{"compound": "alpha-Al2O3", "space_group": "R-3c", "system": "C on O's site, charge -2, no free-carrier scattering, 1e20 defects/cm³", "method": "HSE06 (partly with r2SCAN force constants) + T-matrix and Boltzmann transport", "remark": "the same calculation in r2SCAN missed its lab check on dopants that give free carriers; the change in the bonds probably reaches beyond the atoms calculated", "average phonon-defect scattering rate at 2 THz due to the mass difference only [ns⁻¹]": 0.0015, "average phonon-defect scattering rate at 3 THz due to the mass difference only [ns⁻¹]": 0.0075, "average phonon-defect scattering rate at 4 THz due to the mass difference only [ns⁻¹]": 0.023, "average phonon-defect scattering rate at 6 THz due to the mass difference only [ns⁻¹]": 0.12, "average phonon-defect scattering rate at 8 THz due to the mass difference only [ns⁻¹]": 0.26, "average phonon-defect scattering rate at 12 THz due to the mass difference only [ns⁻¹]": 5.7}
{"compound": "hydrogenated amorphous SiCN with 39 atomic percent hydrogen (simulated as Si36N22C28H54)", "system": "reaction Si-H + NH3 → Si-NH2 + H2 of one molecule with one Si-H bond, one representative bond, length 1.49 Å, reacting Si center with 2 H and 2 C neighbors, departing H with 1 Si", "method": "PBE0-D3(BJ) on r2SCAN+rVV10 geometries", "remark": "the same calculation in r2SCAN+rVV10 missed its lab check on reaction energies; the glass is a bond-switching model; includes a lasting rearrangement of the glass", "reaction energy ΔE (from the isolated molecule and bare glass, byproduct released as gas, negative if favorable) [eV]": -0.33}
{"compound": "diffusion of the Co self-interstitial along the coincidence interface of Si-terminated CoSi2(111) with β-Si3N4(0001)", "system": "4:1 coincidence cell, rotation angle 0°, Si3N4 strained by -1.2% and -1.2%", "method": "r2SCAN", "remark": "this method missed its lab check; an idealized interface; not relaxed in its magnetic state", "energy change on moving the defect from bulk CoSi2 to the boundary (negative if energetically favourable) [eV]": 0.19}
{"compound": "gas-phase reaction RuCpI(CO)2 → RuI(CO)2 + Cp", "method": "CCSD(T)//PBE0-D3(BJ)", "remark": "not checked against measurements", "BDE at 298 K [kJ/mol]": 394.8}